Simulation summary

Q: What does DD-PBE0 on HSE06 geometries give for a nitrogen vacancy (VN) in β-trisilicon tetranitride (charge +2, spin 1/2, on the N site with 3 Si at a mean 1.73 Å, about Cs symmetry, nucleus: Si with 3 N at 1.68 Å, 3.49 Å from the atom with the most spin) (remark: this charge is never the stable one; the isotropic part lacks core polarization)?
A: The ²⁹Si isotropic hyperfine coupling constant is -85.7 MHz and the axial component b of the ²⁹Si hyperfine tensor (A∥ = a + 2b) is -13.5 MHz.

Task: estimate the LAK + Boltzmann transport result for CsCl-type RhAl(110) with one adsorbed Cl atom per cell (100 Å² surface cell) (remark: the same calculation in r2SCAN missed its lab check on pure metals; a wider cell would probably scatter more).
Answer: 1 − p, with p the Fuchs specularity parameter (0 for specular reflection) 0.175, thickness-normalized surface resistivity contribution, Δρ·t per surface, thick film, current-direction average 5.12 μΩ cm nm, thickness-normalized surface resistivity contribution, Δρ·t per surface, thick film, [001] current direction 4.30 μΩ cm nm, thickness-normalized surface resistivity contribution, Δρ·t per surface, thick film, [1-10] current direction 6.16 μΩ cm nm, diffuse-scattering cross-section of a single defect 7.5 Å² and resistivity-thickness product increment from surface defects, per unit areal density (1 nm⁻²), referenced to the clean surface 2.21 μΩ cm nm

Task: estimate the r2SCAN with semicore states result for an O atom (bonded to 3 In at 2.05 to 2.15 Å) in InGaZnO4 in a low-density amorphous state at 4.75 g/cm³ (pristine, quenched model 6) (remark: such values missed their lab check; a learned potential made the glass).
Answer: C_Q(¹⁷O) 5.31 MHz

Q: What does r2SCAN on r2SCAN+rVV10 geometries give for a B atom (in BClH2N; bonded to N and Cl, and to O of the surface) of the adsorbed product of the step O-BCl2* + NH3 → O-BCl(NH2)* + HCl (earlier: BCl3 binds at O-H and loses Cl as HCl) on (101) face of alpha-cristobalite SiO2 carrying 4.9 hydroxyls per square nanometre as single silanols (at a coverage of 0.61/nm²) (remark: the product may have lower forms)?
A: The Bader effective charge of boron in the ground state is 2.25 e, the final-state Bader charge of B, including the core-hole charge is 1.53 e and the change in adsorbate Bader electron population from the ground state to the core-hole state (overestimates electron transfer) is 0.44.

Q: What does HSE06 on r2SCAN geometries give for a Ga atom (bonded to 4 O; 2.97 Å from the defect) at an O vacancy holding one H (charge +1; as H on metal; the missing O was bonded to 1 In, 1 Ga and 1 Zn; nearest metals Zn at 1.7 Å, In at 2.1 Å, Ga at 2.5 Å, Ga at 3.0 Å and Zn at 3.6 Å) in amorphous oxide with a metal composition of In:Ga:Zn = 2:1:1 (remark: such values missed their lab check; a learned potential made the glass; includes a lasting rearrangement of the glass)?
A: The ⁷¹Ga NMR quadrupolar coupling parameter C_Q is 31.3 MHz.

Q: What does PBEsol on HSE06 geometries give for a vacancy of Si next to interstitial H in zinc-blende SiGe (F-43m) (an ordered alloy, charge 0, spin 1/2, about Cs symmetry, nucleus: Ge with 4 Si at 2.40 to 2.41 Å, 3.96 Å from the atom with the most spin, mean of 2 alike) (remark: the isotropic part lacks core polarization)?
A: The ⁷³Ge isotropic HF parameter a is -9.61 MHz and the ⁷³Ge anisotropic hf coupling A_aniso (A∥ = A_iso + 2A_aniso) is -1.96 MHz.

Task: estimate the transition-state theory on rev-vdW-DF2//r2SCAN+rVV10 (no better than guessing on published processes) result for the initial uptake of tricarbonyl(2,3-dimethylbutadiene)ruthenium after the inhibitor butanal (100 Pa; a full layer wherever it stays) on bare Ru(0001) versus amorphous Si3N4 with 4.3 NH2 and 4.3 NH per nm² (precursor pressure of 10 Pa) (remark: this method missed its lab check on sticking probabilities; first steps on ideal surfaces, not a film's selectivity; one patch of a glass that a learned potential made; the slab has a lower form; this approach missed its lab check on selectivity; uptake on Ru(0001) may be too high).
Answer: log10 of the Ru(0001)/Si3N4 uptake rate ratio at 150 °C -0.4, log10 of the Ru(0001)/Si3N4 uptake rate ratio at 250 °C -0.8 and log10 of the Ru(0001)/Si3N4 uptake rate ratio at 350 °C -1.9

Q: What does ωB97M-V//ωB97X-D3(BJ) give for gaseous GaFI⁺ (cation of: fluoroiodogallium)?
A: The ground-state spin multiplicity (2S + 1) is 1.